Simulation summary

Q: What does HSE06 give for orthorhombic Co2PtCu2 [Immm] (remark: doubtful: the cells may be in different spin or electronic states, so their differences needn't come from the stated change)?
A: The magnetization M is 0.9 μ_B/atom.

Q: What does r²SCAN give for monoclinic CoCu5 [Pm]?
A: The B_0 is 164 GPa.

Q: What does GGA-PBEsol give for monoclinic V10Mn(100) surface [C2/m] (thickness t = 20.6 Å)?
A: The work function Φ is 3.9 eV.

Q: What does r²SCAN give for monoclinic Ru2CuAl6(100) surface [C2/m] (thickness t = 12.5 Å)?
A: The specific surface energy is 1.7 J m-2.